{"formula": "hydrogen interstitial (H_i) in a-Ga-Sn-Zn-O with Ga:Sn:Zn = 1:2:4", "xc": "DD-PBE0", "remark": "a learned potential made the glass; not checked against measurements", "standard deviation over sites of the energy as a hydroxyl beside two trapped electrons less that as a hydride (charge -1) [eV]": 0.43}
{"formula": "interstitial H in amorphous In-Sn-Zn oxide (In:Sn:Zn = 1:1:1)", "xc": "HSE06 (relaxed in HSE06)", "remark": "a learned potential made the glass; not checked against measurements; some of its traps are shallow in r2SCAN, and may ionise in a larger cell", "standard deviation over sites of the energy as a hydroxyl beside two trapped electrons less that as a hydride (charge -1) [eV]": 0.71}
{"formula": "interstitial H in amorphous In-La oxide (In:La = 5:1)", "xc": "HISS", "remark": "a learned potential made the glass; not checked against measurements; some of its traps are shallow in r2SCAN, and may ionise in a larger cell", "standard deviation over sites of the energy as a hydroxyl beside two trapped electrons less that as a hydride (charge -1) [eV]": 0.34}